First-principles data

Ag2 O4 Sc1 (I41/a) ((001) in-plane biaxial strain of -2%) was studied in r²SCAN, where its lattice constant a equals 5.629 Å, its lattice constant c equals 9.984 Å, its density equals 6.817 g/cm³, its mean distance to the nearest neighbour equals 2.063 Å, its shortest distance from O to its first shell of neighbours equals 2.044 Å and its longest distance from O to its first shell of neighbours equals 2.352 Å.

Al1 As1 B6 Sb6 (R3m) (at 2 gigapascals) was studied in r²SCAN, where its lattice constant a equals 3.706 Å, its lattice constant c equals 65.31 Å, its density equals 5.754 g/cm³, its mean distance to the nearest neighbour equals 2.252 Å and its mean distance from the B site to its 4 nearest neighbours equals 2.254 Å.